Relaxed structures from a DFT study of interstitial O near the interface of SiO2 on the polar faces of Al0.25Ga0.75N

They can include metastable forms and reference structures, such as a clean host or a free molecule. Learned potentials proposed many of the starting structures, and made any amorphous part.

A periodic cell (Al20Ga59H6N75O74Si33, charge +2), relaxed in r2SCAN:
267
Lattice="11.4786 0 0 -0.4415 11.4701 0 0.8757 -0.6175 24.9292" pbc="T T T"
N 2.242 8.903 0.213
N 0.014 6.424 0.516
N 8.444 7.198 0.452
Ga 4.111 9.374 0.468
N 4.636 11.183 0.541
N 9.358 4.149 0.623
N 6.187 4.906 0.726
N 3.218 5.78 0.688
N 5.397 7.89 0.667
N 1.877 0.407 0.818
N 1.027 3.407 0.838
Ga 1.765 7.103 0.826
N 10.773 9.559 0.846
N 7.773 10.323 0.817
N 10.364 1.131 0.917
N 7.206 1.91 0.857
N 4.091 2.737 0.957
Ga 7.995 5.403 1.21
Ga 10.245 7.714 1.187
Ga 3.723 0.883 1.303
Ga 11.111 4.684 1.26
Ga 7.183 8.52 1.302
Al 1.07 10.074 1.266
Ga 6.801 0.095 1.361
Al 0.587 1.658 1.432
Ga 9.002 2.39 1.384
Ga 2.751 4.03 1.446
Al 4.961 6.18 1.387
Al 9.491 10.852 1.424
Ga 5.887 3.177 1.494
N 1.463 6.992 2.805
N 11.107 4.585 3.22
N 8.044 5.446 3.213
N 10.249 7.718 3.175
N 1.206 9.985 3.181
N 6.829 0.096 3.298
N 3.756 0.854 3.281
N 0.651 1.638 3.299
N 8.976 2.37 3.329
N 5.035 6.236 3.303
N 7.16 8.499 3.25
N 9.492 10.772 3.298
N 5.917 3.209 3.408
N 2.813 4.03 3.386
N 2.481 7.181 3.541
O 4.27 9.327 3.475
Ga 1.97 0.361 3.895
Ga 10.347 1.112 3.928
Ga 9.357 4.156 3.922
Al 6.364 4.967 3.935
Ga -0.08 6.329 3.878
Ga 8.491 7.219 3.897
Al 5.48 7.996 3.94
Ga 10.838 9.482 3.86
Ga 7.711 10.274 3.936
Ga 7.235 1.885 3.982
Ga 4.136 2.657 3.968
Ga 1.028 3.425 3.955
Al 2.584 9.016 3.982
Ga 4.674 11.161 4.002
Al 3.441 5.627 4.12
N 1.975 0.339 5.83
N 6.366 4.969 5.825
N 0.23 6.431 5.794
N 8.563 7.242 5.842
N 5.462 8.014 5.827
N 2.465 8.763 5.84
N 10.826 9.504 5.8
N 10.353 1.107 5.858
N 7.224 1.84 5.91
N 4.145 2.643 5.897
N 1.026 3.437 5.88
N 9.475 4.208 5.862
N 3.313 5.712 5.945
N 7.662 10.308 5.882
N 4.646 11.027 5.926
Al 1.976 6.973 6.426
Al 6.82 0.095 6.532
Ga 3.728 0.846 6.53
Ga 0.642 1.617 6.5
Ga 9.018 2.391 6.48
Ga 5.932 3.184 6.522
Ga 2.804 3.919 6.532
Al 11.215 4.679 6.476
Ga 8.123 5.456 6.541
Ga 10.345 7.742 6.472
Ga 7.231 8.507 6.539
Al 4.213 9.262 6.517
Ga 1.082 10.043 6.501
Ga 9.476 10.776 6.466
Ga 5.089 6.239 6.599
N 11.222 4.67 8.348
N 1.96 6.964 8.316
N 6.806 0.107 8.411
N 0.687 1.574 8.432
N 9.018 2.382 8.39
N 2.839 3.906 8.443
N 10.323 7.768 8.408
N 4.223 9.234 8.405
N 1.108 10.096 8.444
N 9.485 10.762 8.393
N 3.709 0.887 8.463
N 5.901 3.227 8.465
N 8.075 5.441 8.483
N 7.18 8.481 8.486
N 5.106 6.246 8.556
Ga 10.347 1.096 9.008
Al 4.155 2.674 8.992
Ga 9.457 4.163 9.048
Ga 0.162 6.463 8.974
Ga 2.417 8.751 8.954
Ga 7.709 10.283 9.04
Al 1.996 0.372 9.095
Ga 7.25 1.911 9.061
Ga 1.058 3.385 9.083
Ga 3.3 5.688 9.067
Ga 8.562 7.237 9.132
Ga 10.819 9.536 9.114
Ga 4.602 11.049 9.075
Al 6.364 4.945 9.181
Al 5.469 8.012 9.203
N 4.125 2.731 10.815
N 10.339 1.115 10.903
N 0.193 6.488 10.889
N 2.399 8.68 10.878
N 7.74 10.29 10.947
N 2.034 0.394 11.031
N 7.294 1.917 11.002
N 1.023 3.307 11.017
N 9.471 4.103 10.952
N 3.234 5.724 11.043
N 4.57 11.027 11.046
N 6.356 4.93 11.127
N 8.58 7.242 11.064
N 10.87 9.58 11.101
N 5.384 8.082 11.173
Al 1.909 6.953 11.251
Ga 6.836 0.112 11.549
Ga 3.849 1.009 11.571
Al 0.587 1.535 11.602
Al 9.061 2.368 11.588
Ga 5.859 3.082 11.618
Ga 11.231 4.673 11.56
Ga 1.223 10.055 11.626
Ga 9.476 10.831 11.592
Ga 2.783 3.893 11.685
Ga 8.199 5.408 11.691
Ga 7.262 8.537 11.715
Al 3.981 9.339 11.682
Ga 5.011 6.215 11.83
Ga 10.37 7.741 11.775
O 5.097 1.951 13.047
O 2.675 9.775 13.107
O 11.744 0.932 13.21
H 2.825 3.79 13.202
O 6.975 -0.078 13.314
O 9.348 2.126 13.275
O 11.424 5.16 13.29
H 10.58 7.862 13.287
O 8.728 5.258 13.4
O 7.572 8.9 13.478
O 5.007 6.037 13.648
O 9.119 11.028 13.755
Si 10.328 1.074 13.995
Si 7.533 10.394 14.063
Si 10.115 5.245 14.219
O 3.273 7.705 14.592
Si 5.223 2.271 14.659
Si 3.004 9.289 14.677
O 6.397 3.416 14.768
O 4.4 10.05 14.892
Si 4.142 6.369 14.969
O 3.744 2.715 15.134
O 10.173 4 15.239
O 3.003 5.237 15.248
O 10.114 6.56 15.201
O 10.647 1.454 15.528
O 5.638 1.019 15.574
O 6.934 10.457 15.575
O 1.168 3.236 15.69
Si 2.702 3.747 15.815
O 1.868 9.562 15.79
Si 5.388 10.913 15.841
O 7.757 5.597 15.897
Si 11.084 2.956 16.035
Si 7.127 4.083 16.07
O 5.035 6.614 16.34
Si 8.946 6.677 16.296
O 8.611 8.271 16.519
O 10.875 9.682 16.6
O 8.138 3.022 16.756
O 5.916 4.289 17.136
Si 0.92 9.414 17.113
Si 9.443 9.409 17.333
O 4.881 10.566 17.327
O 3.006 3.766 17.382
O 10.633 3.077 17.598
O 8.586 10.759 17.63
Si 5.577 5.783 17.663
O 9.458 6.201 17.762
O 1.012 7.947 17.847
Si 9.075 2.981 18.09
O 1.378 10.557 18.19
O 6.903 6.29 18.505
Si 3.111 4.629 18.718
O 4.369 5.654 18.723
O 9.872 8.928 18.832
Si 5.355 -0.416 18.861
O 8.895 1.602 18.895
O 1.791 5.551 18.896
Si 8.414 5.789 18.93
Si 8.45 0.063 18.954
O 4.444 0.918 19.063
O 8.577 4.18 19.084
O 6.87 -0.001 19.154
Si 1.347 7.074 19.191
Si 1.636 -0.342 19.706
O 4.447 9.759 19.748
O 3.342 3.47 19.814
O 2.057 1.204 19.923
O 2.587 7.828 19.905
Si 3.537 1.883 20.018
O 11.575 6.902 20.241
Si 9.927 9.863 20.162
O 11.149 10.911 20.169
O 8.889 6.509 20.305
O 8.607 10.773 20.265
Si 3.233 9.127 20.601
O 2.112 10.28 20.735
Si 10.189 7.155 21.017
O 10.04 8.742 21.312
O 4.298 1.907 21.451
O 5.737 -0.256 22.007
O 3.577 8.651 22.139
Si 5.202 1.17 22.525
O 10.144 6.502 22.564
O 11.412 4.187 23.145
O 1.411 7.362 23.142
O 6.456 1.858 23.317
O 5.238 4.014 23.3
O 8.71 4.066 23.341
O 2.675 4.817 23.308
O 7.419 6.267 23.277
O 10.111 1.851 23.376
O 4.758 6.511 23.413
Si 2.53 8.472 23.36
Ga 6.097 10.544 23.44
O 8.282 -0.548 23.471
O 1.52 0.978 23.524
Ga 1.015 5.583 23.476
O 8.616 8.347 23.51
O 5.878 8.712 23.526
O 1.891 9.959 23.517
Si 8.961 6.774 23.636
O 10.383 10.304 23.647
O 4.11 0.676 23.693
Si 10.141 3.412 23.728
Ga 6.969 3.638 23.704
Si 4.157 5.044 23.794
Si 6.176 7.161 23.799
Ga 11.265 0.583 23.857
Si 2.684 -0.005 23.983
Si 8.889 9.85 23.978
H 1.957 2.758 24.742
H 8.056 1.268 24.76
H 11.595 9.055 24.755
H 5.023 2.161 24.869

A periodic cell (Al20Ga59H6N75O74Si33, charge +1, net moment 1 μB), relaxed in r2SCAN:
267
Lattice="11.4786 0 0 -0.4415 11.4701 0 0.8757 -0.6175 24.9292" pbc="T T T"
N 5.194 11.457 0.132
N 2.131 8.725 0.279
Ga 3.966 9.157 0.383
N 8.474 7.183 0.472
N 5.424 7.864 0.628
N 9.437 4.201 0.674
N 6.224 4.886 0.737
N 3.285 5.705 0.711
N 0.133 6.438 0.677
N 7.843 10.354 0.761
N 1.835 0.392 0.859
N 10.385 1.142 0.929
N 7.35 2.056 0.876
N 1.046 3.389 0.863
N 10.767 9.539 0.877
N 4.202 10.904 0.873
N 4.132 2.636 0.981
Ga 8.021 5.404 1.245
Ga 1.883 6.982 1.249
Ga 10.279 7.698 1.243
Ga 11.173 4.709 1.347
Ga 7.191 8.555 1.276
Al 1.056 10.034 1.282
Ga 7.036 0.244 1.357
Ga 9.108 2.467 1.438
Ga 2.801 3.961 1.435
Al 5.007 6.157 1.383
Al 9.528 10.86 1.435
Ga 3.587 0.877 1.508
Al 0.588 1.654 1.472
Ga 5.91 3.169 1.514
N 8.032 5.462 3.239
N 1.987 7.035 3.241
N 10.271 7.725 3.218
N 7.134 8.515 3.232
N 1.146 9.98 3.203
N 6.789 0.109 3.266
N 0.632 1.645 3.335
N 11.182 4.702 3.291
N 5.002 6.242 3.284
N 9.453 10.803 3.308
N 3.691 0.878 3.415
N 8.996 2.426 3.372
N 5.905 3.217 3.423
N 2.814 4.007 3.368
O 4.114 9.199 3.503
Ga 9.401 4.237 3.949
Al 6.322 4.99 3.937
Al 3.261 5.759 3.924
Ga 0.167 6.493 3.894
Ga 8.505 7.237 3.896
Al 5.437 7.986 3.918
Al 2.383 8.756 3.938
Ga 10.791 9.501 3.873
Ga 7.673 10.283 3.931
Ga 4.599 11.078 3.938
Ga 1.916 0.324 3.956
Ga 10.33 1.132 3.959
Ga 7.225 1.907 3.99
Ga 4.123 2.691 4.01
Ga 1.034 3.442 3.968
N 6.328 4.983 5.828
N 3.234 5.769 5.823
N 8.524 7.26 5.848
N 5.431 8.026 5.811
N 2.399 8.744 5.844
N 10.779 9.521 5.817
N 1.928 0.341 5.877
N 10.323 1.12 5.885
N 7.196 1.848 5.914
N 4.119 2.669 5.93
N 0.997 3.452 5.895
N 9.445 4.23 5.889
N 0.191 6.461 5.859
N 7.626 10.321 5.878
N 4.613 11.021 5.891
Al 6.775 0.099 6.513
Ga 3.702 0.85 6.509
Ga 0.614 1.635 6.516
Ga 8.987 2.41 6.481
Ga 5.907 3.201 6.523
Ga 2.778 3.976 6.493
Al 11.187 4.708 6.479
Ga 8.082 5.478 6.539
Ga 5.014 6.25 6.536
Al 1.928 6.988 6.455
Ga 10.305 7.752 6.478
Ga 7.185 8.516 6.529
Al 4.149 9.262 6.471
Ga 1.05 10.032 6.505
Ga 9.437 10.788 6.473
N 1.931 6.966 8.345
N 6.767 0.115 8.401
N 0.652 1.586 8.448
N 8.981 2.392 8.395
N 2.81 3.929 8.419
N 11.187 4.678 8.358
N 10.281 7.779 8.422
N 4.182 9.241 8.382
N 9.443 10.773 8.404
N 3.676 0.892 8.455
N 5.872 3.235 8.468
N 8.038 5.454 8.486
N 5.061 6.252 8.521
N 7.14 8.491 8.484
N 1.068 10.099 8.456
Ga 2.385 8.763 8.947
Ga 10.311 1.108 9.007
Al 4.118 2.684 8.967
Ga 9.42 4.174 9.044
Ga 0.121 6.472 8.974
Ga 7.665 10.291 9.035
Al 1.962 0.377 9.086
Ga 7.213 1.916 9.054
Ga 1.031 3.4 9.073
Ga 3.274 5.694 9.067
Ga 8.521 7.248 9.133
Ga 10.78 9.543 9.114
Ga 4.565 11.051 9.057
Al 6.324 4.959 9.162
Al 5.425 8.016 9.175
N 4.085 2.736 10.799
N 10.3 1.122 10.906
N 0.154 6.495 10.895
N 2.363 8.689 10.875
N 7.697 10.296 10.948
N 1.997 0.398 11.03
N 7.255 1.92 11.001
N 0.992 3.313 11.012
N 9.434 4.107 10.951
N 3.202 5.728 11.045
N 4.535 11.029 11.038
N 6.316 4.938 11.118
N 8.539 7.249 11.07
N 10.83 9.584 11.107
Al 1.875 6.96 11.228
N 5.345 8.082 11.165
Ga 11.197 4.677 11.549
Ga 6.795 0.117 11.551
Ga 3.811 1.013 11.553
Al 0.551 1.541 11.596
Al 9.022 2.374 11.587
Ga 5.818 3.087 11.598
Ga 1.185 10.058 11.614
Ga 9.435 10.836 11.579
Ga 2.749 3.897 11.68
Ga 8.161 5.411 11.684
Ga 7.218 8.543 11.713
Al 3.945 9.341 11.673
Ga 4.973 6.218 11.827
Ga 10.332 7.746 11.776
O 5.049 1.944 13.035
O 2.648 9.764 13.111
O 11.705 0.941 13.207
H 2.801 3.794 13.197
O 6.94 -0.06 13.321
O 9.305 2.126 13.277
O 11.386 5.135 13.289
H 10.537 7.858 13.29
O 8.687 5.24 13.397
O 7.513 8.91 13.482
O 4.97 6.019 13.651
O 9.078 11.028 13.769
Si 10.288 1.072 13.99
Si 7.488 10.403 14.072
Si 10.076 5.225 14.211
Si 5.176 2.248 14.647
O 3.231 7.678 14.592
Si 2.984 9.266 14.672
O 6.356 3.389 14.761
O 4.391 10.008 14.882
Si 4.106 6.35 14.973
O 3.699 2.698 15.127
O 10.136 3.991 15.245
O 10.078 6.542 15.191
O 2.973 5.217 15.276
O 10.611 1.446 15.526
O 5.571 0.995 15.573
O 6.891 10.463 15.59
O 1.13 3.228 15.709
Si 2.669 3.724 15.832
O 1.874 9.549 15.808
O 7.716 5.581 15.885
Si 5.336 10.892 15.855
Si 11.045 2.944 16.039
Si 7.088 4.065 16.055
O 4.999 6.6 16.346
Si 8.912 6.654 16.287
O 8.595 8.251 16.513
O 10.89 9.63 16.596
O 8.099 3.005 16.741
O 5.88 4.27 17.123
Si 0.93 9.37 17.128
Si 9.452 9.378 17.319
O 4.788 10.536 17.329
O 2.984 3.715 17.398
O 10.588 3.053 17.602
O 8.619 10.745 17.593
Si 5.542 5.759 17.662
O 9.421 6.165 17.748
O 1.032 7.895 17.843
Si 9.026 2.957 18.082
O 1.374 10.503 18.224
O 6.87 6.27 18.498
Si 3.097 4.57 18.74
O 4.345 5.61 18.73
O 9.869 8.898 18.819
Si 8.436 0.018 18.913
O 8.826 1.573 18.874
O 1.775 5.491 18.916
Si 8.38 5.765 18.924
Si 4.88 10.982 18.88
O 6.861 -0.12 19.085
O 4.456 0.868 19.129
O 8.529 4.153 19.077
Si 1.334 7.02 19.198
Si 1.629 -0.395 19.741
O 3.351 3.413 19.833
O 4.408 9.691 19.774
O 2.565 7.766 19.932
O 2.061 1.147 19.96
Si 3.541 1.829 20.081
O 11.535 6.869 20.205
Si 9.912 9.829 20.155
O 8.592 10.738 20.226
O 11.133 10.878 20.178
O 8.859 6.49 20.289
Si 3.201 9.056 20.653
O 2.081 10.214 20.78
Si 10.168 7.113 21.015
O 10.014 8.707 21.303
O 4.274 1.853 21.524
O 5.849 -0.242 21.878
O 3.525 8.572 22.191
Si 5.253 1.101 22.538
O 10.129 6.444 22.533
O 1.324 7.317 23.119
O 11.469 4.24 23.231
Ga 6.357 10.451 23.165
O 8.096 10.846 23.166
O 6.489 1.84 23.311
O 5.299 4.026 23.297
O 2.729 4.761 23.328
O 7.46 6.242 23.254
O 10.218 1.876 23.408
O 8.765 4.048 23.395
O 4.778 6.495 23.442
Si 2.476 8.367 23.426
O 1.613 0.935 23.511
O 8.699 8.305 23.543
O 5.901 8.676 23.464
Ga 1.128 5.57 23.637
O 1.918 9.883 23.62
O 4.208 0.502 23.699
Ga 7.009 3.614 23.723
Si 9.003 6.723 23.65
O 10.549 10.272 23.669
Si 10.215 3.432 23.789
Si 4.198 5.017 23.837
Si 6.219 7.131 23.77
Ga 11.349 0.582 23.872
Si 9.036 9.822 23.916
Si 2.741 -0.068 24.021
H 8.176 1.384 24.783
H 1.942 2.746 24.766
H 11.586 9.035 24.787
H 5.071 1.978 24.893

A periodic cell (Al20Ga59H6N75O74Si33, charge +1, net moment 1 μB), relaxed in r2SCAN:
267
Lattice="11.4786 0 0 -0.4415 11.4701 0 0.8757 -0.6175 24.9292" pbc="T T T"
N 2.299 8.76 0.176
N 8.503 7.176 0.471
Ga 4.113 9.319 0.49
N 4.637 11.136 0.556
N 9.415 4.146 0.685
N 6.251 4.867 0.739
N 3.309 5.697 0.707
N 0.175 6.454 0.683
N 5.442 7.857 0.674
N 1.905 0.442 0.778
N 1.039 3.387 0.84
N 10.76 9.539 0.777
N 7.793 10.31 0.829
N 10.387 1.111 0.922
N 7.241 1.878 0.872
N 4.139 2.67 0.952
Al 1.089 10.067 1.041
Ga 8.04 5.393 1.242
Ga 1.948 7.024 1.22
Ga 10.314 7.714 1.23
Ga 3.725 0.832 1.334
Ga 11.169 4.704 1.329
Ga 7.222 8.499 1.312
Ga 6.805 0.065 1.371
Ga 9.033 2.38 1.405
Ga 2.792 3.955 1.423
Al 5.026 6.137 1.392
Al 0.604 1.639 1.452
Ga 5.918 3.145 1.498
Al 9.518 10.836 1.45
N 1.698 9.656 2.769
N 0.622 10.444 3.126
N 8.048 5.451 3.239
N 2.046 6.943 3.239
N 10.3 7.755 3.22
N 6.734 0.075 3.312
N 3.695 0.817 3.308
N 0.585 1.751 3.318
N 8.967 2.417 3.35
N 11.174 4.741 3.279
N 5.035 6.202 3.298
N 7.187 8.474 3.264
N 9.344 10.832 3.321
N 5.913 3.188 3.412
N 2.827 3.964 3.361
O 4.268 9.146 3.508
Ga 10.308 1.144 3.942
Ga 9.408 4.219 3.93
Al 6.347 4.952 3.935
Al 3.304 5.687 3.927
Ga 0.196 6.514 3.885
Ga 8.546 7.208 3.908
Al 5.529 7.92 3.949
Al 2.603 8.583 3.946
Ga 10.615 9.54 3.95
Ga 1.89 0.515 3.968
Ga 7.218 1.87 3.982
Ga 4.136 2.639 3.965
Ga 1.022 3.501 3.961
Ga 7.617 10.275 3.951
Ga 4.571 11.057 3.992
N 6.346 4.957 5.83
N 3.255 5.746 5.826
N 5.454 7.996 5.838
N 2.428 8.727 5.821
N 1.945 0.363 5.873
N 10.328 1.113 5.877
N 7.203 1.828 5.915
N 4.128 2.641 5.901
N 1.006 3.456 5.894
N 9.459 4.214 5.878
N 0.206 6.459 5.857
N 8.545 7.239 5.861
N 10.761 9.51 5.864
N 7.621 10.302 5.904
N 4.605 11.005 5.925
Al 6.778 0.086 6.527
Ga 3.71 0.846 6.532
Ga 0.608 1.644 6.519
Ga 8.991 2.402 6.478
Ga 5.913 3.178 6.516
Ga 2.792 3.952 6.486
Al 11.195 4.705 6.476
Ga 8.097 5.456 6.541
Ga 5.034 6.221 6.548
Al 1.943 6.965 6.454
Ga 10.318 7.732 6.501
Ga 7.208 8.495 6.549
Al 4.174 9.241 6.493
Ga 1.061 10.034 6.461
Ga 9.426 10.795 6.497
N 1.945 6.957 8.342
N 6.774 0.106 8.413
N 0.658 1.582 8.449
N 8.989 2.386 8.395
N 2.823 3.917 8.415
N 11.197 4.672 8.358
N 10.295 7.768 8.439
N 4.195 9.228 8.394
N 1.083 10.093 8.426
N 9.45 10.772 8.42
N 3.686 0.886 8.469
N 5.878 3.224 8.464
N 8.05 5.442 8.49
N 5.075 6.238 8.53
N 7.155 8.478 8.501
Ga 2.392 8.757 8.944
Ga 10.318 1.107 9.015
Al 4.13 2.677 8.975
Ga 9.432 4.166 9.048
Ga 0.136 6.463 8.98
Ga 7.674 10.281 9.045
Al 1.967 0.368 9.081
Ga 7.223 1.91 9.056
Ga 1.043 3.396 9.072
Ga 3.286 5.682 9.068
Ga 8.535 7.234 9.143
Ga 10.796 9.539 9.107
Ga 4.574 11.041 9.066
Al 6.337 4.946 9.166
Al 5.439 8.003 9.185
N 4.098 2.732 10.805
N 10.313 1.12 10.912
N 0.17 6.489 10.899
N 2.374 8.685 10.872
N 2.005 0.391 11.025
N 7.269 1.917 11.001
N 1.004 3.311 11.012
N 9.447 4.103 10.956
N 3.214 5.723 11.046
N 7.71 10.29 10.954
N 4.545 11.024 11.045
N 6.329 4.931 11.123
N 8.554 7.24 11.078
N 10.845 9.581 11.102
Al 1.889 6.955 11.231
N 5.357 8.078 11.168
Ga 6.808 0.114 11.55
Ga 3.819 1.007 11.547
Al 0.565 1.54 11.595
Al 9.034 2.37 11.592
Ga 5.832 3.083 11.606
Ga 11.21 4.673 11.557
Ga 1.196 10.053 11.618
Ga 9.45 10.832 11.58
Ga 2.76 3.893 11.684
Ga 8.174 5.406 11.692
Ga 7.233 8.536 11.713
Al 3.955 9.336 11.677
Ga 4.987 6.215 11.828
Ga 10.348 7.743 11.777
O 5.079 1.958 13.041
O 2.651 9.761 13.109
O 11.728 0.953 13.211
H 2.808 3.785 13.2
O 6.962 -0.066 13.316
O 9.32 2.128 13.282
O 11.396 5.144 13.293
H 10.561 7.864 13.289
O 8.698 5.245 13.405
O 7.548 8.904 13.478
O 4.983 6.051 13.652
O 9.106 11.03 13.757
Si 10.309 1.079 13.991
Si 7.52 10.4 14.059
Si 10.087 5.236 14.219
O 3.245 7.704 14.625
Si 5.204 2.269 14.652
Si 2.989 9.29 14.68
O 6.375 3.416 14.772
O 4.393 10.046 14.87
Si 4.12 6.368 14.978
O 3.722 2.707 15.13
O 10.152 4 15.25
O 2.984 5.23 15.248
O 10.09 6.555 15.195
O 10.627 1.453 15.528
O 5.616 1.015 15.568
O 6.923 10.46 15.572
O 1.148 3.233 15.698
Si 2.685 3.74 15.815
O 1.866 9.586 15.803
Si 5.374 10.908 15.829
O 7.735 5.597 15.9
Si 11.064 2.952 16.039
Si 7.108 4.081 16.072
Si 8.928 6.676 16.296
O 5.014 6.601 16.35
O 8.607 8.273 16.518
O 10.874 9.692 16.604
O 8.121 3.018 16.753
O 5.903 4.281 17.143
Si 0.917 9.415 17.123
Si 9.44 9.413 17.333
O 4.866 10.543 17.309
O 3.002 3.755 17.378
O 10.613 3.066 17.603
O 8.577 10.76 17.624
Si 5.558 5.772 17.673
O 9.439 6.194 17.759
O 1.002 7.934 17.826
Si 9.053 2.976 18.091
O 1.376 10.536 18.224
O 6.886 6.286 18.509
Si 3.091 4.611 18.721
O 4.353 5.634 18.734
Si 5.333 -0.431 18.841
O 9.867 8.934 18.829
O 8.863 1.597 18.894
O 1.77 5.534 18.876
Si 8.4 5.787 18.933
Si 8.431 0.053 18.951
O 4.426 0.911 19.007
O 6.851 -0.026 19.138
O 8.557 4.176 19.081
Si 1.33 7.061 19.175
Si 1.635 -0.372 19.749
O 4.409 9.759 19.734
O 3.309 3.446 19.81
O 2.582 7.807 19.871
O 2.087 1.163 19.981
Si 3.561 1.866 20.014
O 11.553 6.903 20.21
Si 9.916 9.859 20.169
O 11.136 10.911 20.181
O 8.879 6.508 20.3
O 8.594 10.767 20.259
Si 3.223 9.088 20.604
O 2.082 10.22 20.778
Si 10.184 7.142 21.024
O 10.027 8.732 21.308
O 4.422 1.909 21.383
O 5.777 -0.289 22.007
O 3.608 8.583 22.112
Si 5.274 1.161 22.498
O 10.145 6.485 22.549
O 1.435 7.319 23.103
O 6.533 1.835 23.291
O 5.307 3.982 23.311
O 11.48 4.26 23.279
O 2.749 4.731 23.333
O 7.459 6.24 23.294
O 1.543 0.891 23.429
O 10.194 1.885 23.401
O 8.782 4.072 23.382
O 4.808 6.463 23.415
Si 2.615 8.357 23.378
O 8.279 -0.574 23.488
O 8.652 8.323 23.538
O 5.903 8.676 23.526
Ga 6.096 10.504 23.463
O 4.137 0.703 23.63
Ga 1.169 5.585 23.638
O 2.023 9.881 23.613
O 10.377 10.307 23.611
Ga 7.036 3.618 23.718
Si 9 6.748 23.656
Si 10.216 3.435 23.795
Si 4.221 5 23.835
Si 6.212 7.131 23.813
Ga 11.298 0.567 23.866
Si 2.738 -0.014 23.951
Si 8.901 9.835 23.991
H 1.943 2.769 24.743
H 11.5 8.984 24.691
H 8.091 1.232 24.776
H 5.07 2.074 24.864
